We ran r²SCAN on Cs2LiMnI6 in P-3m1 and found that its density of states within about 0.2 eV of the Fermi level is 0.291 states/eV per atom, its spin polarisation near the Fermi level is 99.37 % and its largest spin moment on one atom is 4.123 μB.